## elementary step NbCl3* + * → NbCl2* + Cl* on NbSi2(10-12) with Si termination
optB88-vdW//rev-vdW-DF2 results
remark: the same calculation in rev-vdW-DF2 missed its lab check; the surface itself rearranges
activation barrier from the adsorbed reactant: 0.44 eV

## reaction Si2* → 2 Si* on Si-terminated tetragonal MoSi2(112)
r²SCAN+rVV10//rev-vdW-DF2 results
remark: the same calculation in rev-vdW-DF2 missed its lab check; the surface itself rearranges; the saddle has no imaginary mode on a rigid slab
activation barrier from the adsorbed reactant: 0.33 eV

## N(CH3)2* dissociation to CH3NCH2* + H* on the CoAl(110) surface exposing both Al and Co
RPBE//rev-vdW-DF2 results
activation barrier from the adsorbed reactant: 0.38 eV

## the reaction SiBr3CH3* → SiBr3* + CH3* on Si-terminated C49-TiSi2(021) (axes a < c < b)
RPBE//rev-vdW-DF2 results
remark: the reactant is unbound in this method, so this means little
activation barrier from the adsorbed reactant: 1.83 eV

## the reaction SiFCH3* → CH3* + SiF* on Ru/Si-terminated CsCl-type RuSi(110)
RPBE//rev-vdW-DF2 results
activation barrier from the adsorbed reactant: 1.22 eV

## the reaction CH3CH2CH2* → CH3CHCH2* + H* on Al-terminated RuAl(100)
optB88-vdW//rev-vdW-DF2 results
remark: the same calculation in rev-vdW-DF2 missed its lab check
activation barrier from the adsorbed reactant: 1.03 eV

## the reaction CoCl* → Co* + Cl* on Si-terminated CoSi2(111)
r²SCAN+rVV10//rev-vdW-DF2 results
remark: the same calculation in rev-vdW-DF2 missed its lab check
activation barrier from the adsorbed reactant: 0.17 eV

## scission of Ir(CH2CHCH2)(CO)3* into Ir(CH2CHCH)(CO)3* and H* on the (011) face of IrSi terminated by Si (axes b < a < c)
rev-vdW-DF2 results
remark: this method missed its lab check
activation barrier from the adsorbed reactant: 1.72 eV
energy of the transition state relative to the gas-phase reactant: -1.22 eV

## reaction Ru(CH2)Cp(CO)2* → RuCp(CO)2* + CH2* on Ru(0001)
optB88-vdW//rev-vdW-DF2 results
remark: the same calculation in rev-vdW-DF2 missed its lab check
activation barrier from the adsorbed reactant: 0.04 eV

## reaction Al(CH3CH(CH2)CH3)2(CH3)* → Al(CH3CH(CH2)CH3)(CH3)* + CH3CH(CH2)CH3* on Al-terminated Al3Ta(110)
RPBE//rev-vdW-DF2 results
remark: a bond is so stretched that an adsorbate may be little more than its pieces; the saddle has no imaginary mode on a rigid slab; the path may not begin at the reactant's pose
activation barrier from the adsorbed reactant: 0.21 eV

## reaction Mo((CH3)3CN)2(N(CH3)2)2(NH3)* → Mo((CH3)3CN)2(HN(CH3)2)(N(CH3)2)(NH2)* on Mo/N-terminated β-Mo2N(001)
r²SCAN+rVV10//rev-vdW-DF2 results
remark: the same calculation in rev-vdW-DF2 missed its lab check; the program warned about an electronic state; only an estimate, as no saddle converged; further bonds break past the saddle
activation barrier from the adsorbed reactant: 1.16 eV

## loss of one H atom from adsorbed H2O to the Ir(111) surface, leaving OH* and H*
r²SCAN+rVV10//rev-vdW-DF2 results
remark: the same calculation in rev-vdW-DF2 missed its lab check
activation barrier from the adsorbed reactant: 0.86 eV
energy of the transition state relative to the gas-phase reactant: 0.16 eV